First-principles data

At the a mean-field microkinetic model on RPBE//rev-vdW-DF2 (worse than guessing on published processes) level, the three-step Co(acac)3/Si<sub>2</sub>Cl<sub>6</sub>/H<sub>2</sub> thermal ALD process for CoSi<sub>2</sub> on Si-terminated CoSi<sub>2</sub>(111) (doses: 10 Pa for 2 s then 100 Pa for 10 s then 100 Pa for 10 s, with 5 s purges, acac: acetylacetonate) (remark: this model missed its lab check; growth from the precursor alone may be false; the model has no sink for the precursor's carbon, so any that stays limits growth; no growth of CoSi2; that may be false, as this functional puts deposition too far uphill) shows a net areal density of Co atoms added per cycle at 400 °C of 0.00 atoms/nm² and a net areal density of Si atoms added per cycle at 400 °C of 0.00 atoms/nm².

According to a mean-field microkinetic model on RPBE//rev-vdW-DF2 (worse than guessing on published processes), CoSi-on-CoSi(100) thermal ALD (Co/Si-terminated starting surface, CoH(PF<sub>3</sub>)<sub>4</sub> pulse, then SiCl<sub>4</sub> pulse, then H<sub>2</sub> pulse) (doses: 10 Pa for 2 s then 100 Pa for 10 s then 100 Pa for 10 s, with 5 s purges) (remark: this model missed its lab check; growth from the precursor alone may be false; no growth of CoSi; that may be false, as this functional puts deposition too far uphill) has a net areal density of Co atoms added per cycle at 100 °C of 0.00 atoms/nm², a net areal density of Si atoms added per cycle at 100 °C of 0.00 atoms/nm², a net areal density of Co atoms added per cycle at 200 °C of 0.00 atoms/nm², a net areal density of Si atoms added per cycle at 200 °C of 0.00 atoms/nm², a net areal density of Co atoms added per cycle at 300 °C of 0.00 atoms/nm² and a net areal density of Si atoms added per cycle at 300 °C of 0.00 atoms/nm².